Calculated properties

orthorhombic Ge₆Mo₂Si₂TaW [Imm2, no. 44] by r2SCAN meta-GGA -> density of electronic states g(E) within roughly 0.4 eV on either side of the Fermi level 0.276 states/eV per atom